Within r2SCAN, Ba2Ca2Au3 (space group C2/m) is found to have a nearest-neighbour Au–Au distance of 2.82 Å, a shortest Ca–Au distance of 2.93 Å and a shortest Ba–Au distance of 3.36 Å.
CdReO4Cl (space group C2/m) was studied in r2SCAN, where its shortest Re–O distance equals 1.72 Å, its shortest Cd–O distance equals 2.31 Å and its shortest Cd–Cl distance equals 2.52 Å.
ScIr2PdB (space group P4/mmm) was studied in r2SCAN, where its shortest Ir–B distance equals 2.06 Å, its shortest Pd–B distance equals 2.09 Å and its shortest Sc–Pd distance equals 2.92 Å.
Within r2SCAN+rVV10, RbNaSn2Br6 (space group R3) is found to have a shortest Sn–Br distance of 2.79 Å, a shortest Na–Br distance of 2.98 Å and a shortest Rb–Br distance of 3.36 Å.
CrIr5 (space group Cmmm) was studied in r2SCAN, where its shortest Cr–Ir distance equals 2.67 Å and its nearest-neighbour Ir–Ir distance equals 2.67 Å.
Cm5O4(SeO3)2Br3 (space group C2/m) was studied in r2SCAN, where its shortest Se–O distance equals 1.67 Å, its d_NN(Cm–O) equals 2.29 Å and its d_NN(Cm–Br) equals 3.07 Å.
Within r2SCAN, Sr2ZnIn (space group P4/mmm) is found to have a shortest Sr–Zn distance of 3.38 Å and a shortest Sr–In distance of 3.51 Å.
Within r2SCAN+rVV10, Ba4BiTe2Br (space group I4/mmm) is found to have a shortest Ba–Bi distance of 3.43 Å, a shortest Ba–Br distance of 3.49 Å and a shortest Ba–Te distance of 3.49 Å.